{"compound": "4H-silicon carbide", "system": "W_Si, polytype 4H, quasicubic (k) Si lattice site, defect charge +1, total spin 1/2, point group ≈ Cs", "method": "HSE06", "net spin on all the C atoms [electrons]": 0.13, "net spin on all the Si atoms [electrons]": 0.16, "net spin on all the W atoms [electrons]": 0.71}